Q: What does DFT-HSE06 give for trigonal Li$_2$ZrF$_6$ (lithium hexafluorozirconate) (space group P-31m, #162)?
A: The computed E$_{gap}$ is 8.97 eV.

Q: What does DFT-HSE06 give for CdSbS2Br (space group C2/m)?
A: The computed E$_{gap}$ is 2.33 eV.